Q: What does r2SCAN+rVV10 give for C49 zirconium disilicide (001) on top of stannite-type Cu2CdGeTe4 (110)?
A: The shortest distance across is 2.32 Å and the interface dipole is -0.56 eV.

Task: estimate the r2SCAN+rVV10 result for P-4m2 CdZnTe2(100) [zincblende (110)] on F-43m InSb(110).
Answer: work of separation 0.93 J/m², shortest distance across 2.62 Å and interface dipole 0.18 eV

Q: What does r²SCAN give for P substituting for Ge or Si at the SiO2/Si0.5Ge0.5(001) interface (0.81×10¹⁴ per cm²) (remark: an idealized interface; this method failed its lab check)?
A: The segregation energy (from the interior of Si0.5Ge0.5) is -0.28 eV.

Q: What does r2SCAN with HSE06 band edges give for C49-TiSi2 in contact with silicon (100), with Cl segregated at the interface (remark: this method failed its lab check)?
A: The electron barrier is 0.58 eV and the hole barrier is 0.53 eV.

Task: estimate the r2SCAN+rVV10 result for orthorhombic nickel ferrite (100) [spinel (110)] on top of sulvanite-type copper tantalum telluride (110).
Answer: work of separation 1.08 J/m², shortest distance across 1.95 Å and interface dipole 0.79 eV

Q: What does r2SCAN+rVV10 give for Pm-3m RuAl(100) on P42/mnm ZnSb2O6(100)?
A: The shortest distance across is 1.86 Å and the interface dipole is -1.73 eV.

Task: estimate the r2SCAN+rVV10 result for orthorhombic Ti9Se2 (010) on top of rhombohedral KPrTe2 (10-14).
Answer: shortest distance across 2.76 Å and interface dipole 0.73 eV

Q: What does r²SCAN give for P incorporated on Ge or Si sites at the boundary between the Ge layer and the underlying Si(111) (1.95×10¹⁴ per cm²)?
A: The segregation energy (from the interior of Si) is 0.02 eV, the segregation energy (from the interior of Ge) is -0.33 eV and the partition energy (inside Ge less inside Si) is 0.35 eV.

Q: What does r2SCAN+rVV10 give for corundum-type chromia (10-11) on top of scheelite hafnium germanate (001)?
A: The work of separation is 1.87 J/m², the shortest distance across is 1.92 Å and the interface dipole is -0.01 eV.

Q: What does r2SCAN+rVV10 with HSE06 band edges give for Pa-3 MgSe2(110) on Ia-3 La2O3(110)?
A: The valence offset (film less substrate) is 1.10 eV and the conduction offset (film less substrate) is -1.15 eV.

Task: estimate the r2SCAN+rVV10 result for tetragonal barium triselenide (100) on top of rhombohedral SrNiF6 (10-10).
Answer: work of separation 0.88 J/m², shortest distance across 1.85 Å and interface dipole -2.11 eV

Q: What does r2SCAN+rVV10 give for trigonal silicon nitride (10-10) on top of tetragonal tin monoxide (001)?
A: The work of separation is 0.97 J/m², the shortest distance across is 2.07 Å and the interface dipole is 0.53 eV.